First-principles data

| compound | space group | method | remark | result |
|---|---|---|---|---|
| Al2Ge | Pmma | r2SCAN | - | density 3.83 g/cm^3; ΔE vs. competing phases 19 meV/atom; cohesive energy Ec 3.67 eV/atom; N(EF) 0.27 per eV per atom |
| La3Rh2Sb3 | R-3m | r2SCAN | - | calculated band gap Eg 0.00 eV |
| tetragonal Fe3B2 | P4/mbm | r2SCAN | - | density 7.11 g/cm^3; ΔE vs. competing phases -2 meV/atom; cohesive energy Ec 5.53 eV/atom; N(EF) 0.43 per eV per atom |
| IrAsO5 | C2/m | r2SCAN+rVV10 | the magnetic order is undecided | maximum local magnetic moment 0.74 μ_B; magnetization 0.25 T; magnitude of the spin polarization at the Fermi level 25 % |
| Fe3Sb2 | R-3m | r2SCAN+rVV10 | - | maximum local magnetic moment 2.76 μ_B; magnetization 1.11 T; magnitude of the spin polarization at the Fermi level 71 %; magnetic energy difference ΔE = E_other − EFM (lowest-energy other order) 20 meV per magnetic atom |
| orthorhombic LaInGa2O6 | P212121 | r2SCAN | - | formation energy per atom -2.38 eV/atom |
| V2Mn3Ge | Immm | r2SCAN | - | formation energy per atom -0.27 eV/atom |
| rhombohedral Ni2Bi3 | R-3c | r2SCAN | - | atomic volume 22.2 Å³/atom |